DFT results

Compound; System; Theory; Remark; Result
CH3N(C)CH3 adsorbed on Al/Co-terminated CoAl(110); -; rev-vdW-DF2; -; "q_Bader(ads) -0.51 e; adsorption-induced work function change at a coverage of one adsorbate per 0.91 nm² -1.06 eV; harmonic ν_max of the adsorbate 3040 cm-1"
O3/fluorinated α-Al2O3(0001) (15.3 bridging F nm⁻²); molecular adsorption, coverage 0.73 nm⁻²; r²SCAN+rVV10; -; "total Bader charge summed over the adsorbate atoms, net of nuclear charge 0.00 e; adsorption-induced change in vacuum level, ΔE_vac 0.01 eV"
benzotriazole adsorbed on bare RuO2(110); molecular adsorption, coverage 0.85 nm⁻²; r²SCAN+rVV10; "the slab's magnetism is unchecked; the slab's magnetism is probably much exaggerated; at best metastable, as a reacted form is lower in r2SCAN+rVV10"; "total Bader charge summed over the adsorbate atoms, net of nuclear charge 0.11 e; work function change upon adsorption -1.52 eV; absolute value of the Hirshfeld magnetic moment on the adsorbate 0.04 μ_B"
MeOH adsorbed on amorphous SiO2 with 4.1 Si-CH3 per nm²; molecular adsorption, coverage 0.69 nm⁻²; r²SCAN+rVV10; one small patch, and a learned potential made the glass; "total Bader charge summed over the adsorbate atoms, net of nuclear charge -0.01 e; adsorption-induced change in vacuum level, ΔE_vac 0.21 eV"